DFT results

trigonal InGa3B2P6 in P3m1 was studied in SCAN (remark: doubtful: it includes the strain energy of another functional's geometry), where its E_form equals -0.1 eV/atom.

orthorhombic CaLu2Co3Ga8 in Immm was studied in DFT (PBE), where its E_form equals -0.4 eV/atom.

Within DFT-LDA, SnCdSeTe in Pm (remark: doubtful: it includes the strain energy of another functional's geometry) is found to have an E_form of -0.3 eV/atom.

rhombohedral MgZn3Se4 in R-3m was studied in r2SCAN meta-GGA, where its E_form equals -0.7 eV/atom.

Within DFT-LDA, In2GaAsSb2 in P3m1 is found to have an E_form of -0.1 eV/atom.

TaP2SbO10 in P4mm was studied in MACE-MPA-0 (machine-learned potential), where its E_form equals -1.7 eV/atom.

tetragonal In3As2Sb in I-4m2 was studied in PBE+D3(BJ), where its E_form equals -0.1 eV/atom.

Within LAK, tetragonal TiTaO4 in I41md (remark: doubtful: it includes the strain energy of another functional's geometry) is found to have an E_form of -3.3 eV/atom.